Calculated properties

At the DFT-r2SCAN level, In substituting for Al in Ta5Al3C [P-31m] (1 in 18) shows an electronic DOS in a window of about ±0.4 eV centered on the Fermi energy of 0.375 states/eV per atom.